[DFT-r2SCAN] tetragonal Fe2 N6 Pu3 (space group I4/mmm): magnetization M = 0.03 μB per atom
[DFT-r2SCAN] orthorhombic Au1 Pd2 V1 (space group Pmmm): magnetization M = 0.00 μB per atom
[DFT-r2SCAN] monoclinic Co3 Ni5 (space group P2/m): magnetization M = 1.15 μB per atom
[DFT-r2SCAN] LaGd3S6 (space group P21/m): magnetization M = 0.00 μB per atom
[DFT-r2SCAN] IrO(PO4) (space group C2/c): magnetization M = 0.16 μB per atom
[r2SCAN+rVV10] orthorhombic Pd1 Se5 V1 (space group Cmcm): magnetization M = 0.00 μB per atom
[r2SCAN+U] triclinic Ga1 K2 Np3 O12 (space group P-1): magnetization M = 0.00 μB per atom
[DFT-r2SCAN] tetragonal Cr2 Mo1 Pt9 (space group P4/mmm): magnetization M = 0.62 μB per atom
[r2SCAN+rVV10] monoclinic Ni2 S3 Ti1 (space group P21/m): magnetization M = 0.00 μB per atom
[DFT-r2SCAN] tetragonal Au1 Pt4 Ti5 (space group P4/mmm): magnetization M = 0.00 μB per atom
[DFT-r2SCAN] cubic F8 Np1 Tl3 (space group Pm-3m): magnetization M = 0.00 μB per atom
[DFT-r2SCAN] hexagonal Cu1 Sc6 Se2 (space group P-62m): magnetization M = 0.07 μB per atom
[r2SCAN+rVV10] orthorhombic Ag1 Ce1 K1 Te4 (space group Pmmn): magnetization M = 0.00 μB per atom
[DFT-r2SCAN] NbW3Fe8 (space group P3m1): magnetization M = 1.72 μB per atom
[r2SCAN+rVV10] monoclinic C12H6MnN2O4 (space group C2/c): magnetization M = 0.00 μB per atom
[DFT-r2SCAN] SrFeN2 (space group P-1): magnetization M = 0.00 μB per atom
[r2SCAN+rVV10] trigonal Br3 H2 I1 Pu2 (space group P3m1): magnetization M = 0.00 μB per atom
[DFT-r2SCAN] orthorhombic Co1 Pt6 Rh5 (space group Immm): magnetization M = 0.61 μB per atom
[DFT-r2SCAN] tetragonal Gd2 O5 Pd2 (space group P42/m): magnetization M = 0.00 μB per atom
[DFT-r2SCAN] rhombohedral Hf2 La1 Ni9 (space group R-3m): magnetization M = 0.04 μB per atom
[r2SCAN+rVV10] monoclinic Cr2 Na3 Sb1 Te6 (space group C2/m): magnetization M = 0.50 μB per atom
[r2SCAN+rVV10] triclinic C3 Fe1 O3 S1 (space group P-1): magnetization M = 0.00 μB per atom
[DFT-r2SCAN] EuNp(PO4)2 (space group P-1): magnetization M = 0.83 μB per atom
[DFT-r2SCAN] triclinic Mn3 Pd6 Zn1 (space group P-1): magnetization M = 0.00 μB per atom